DFT results

- Lu$_2$Se$_2$ClF in Cmcm: derived from perturbation theory for the dielectric response (r²SCAN) difference between the two highest principal refractive indices 0.269
- NbS$_2$ICl in P$\bar{1}$: derived from perturbation theory for the dielectric response (r²SCAN) difference between the two highest principal refractive indices 0.214
- AcTeBr in Pmmn: derived from perturbation theory for the dielectric response (r²SCAN) difference between the two highest principal refractive indices 0.191
- ScSeCl in Pmmn: derived from perturbation theory for the dielectric response (r²SCAN) difference between the two highest principal refractive indices 0.211
- LuOI in C2/m: derived from perturbation theory for the dielectric response (r²SCAN) difference between the two highest principal refractive indices 0.049
- YTeBr in Pmmn: derived from perturbation theory for the dielectric response (r²SCAN) difference between the two highest principal refractive indices 0.200